Simulation summary

Q: What does r2SCAN+D3(BJ) give for a 2D sheet of BiSbTe₃ in #11 (2 ML)?
A: The electron affinity is 4.3 eV.

Task: estimate the LDA result for a Ge atom occupying an Al lattice site in fluorite-type Al₂Cu (with 12.5% germanium) (remark: doubtful).
Answer: density of states within about 0.4 eV of the Fermi level 0.289 states/eV per atom

Q: What does PBE give for LiNiOS in #156?
A: The density of states within about 0.2 eV of the Fermi level is 0.533 states/eV per atom and the mean Fermi velocity is 3.045 10⁵ m/s.

Q: What does PBEsol give for ordered PbHf₀.₇₅Zr₀.₂₅O₃ in #107?
A: The volume is 14 Å³ per atom.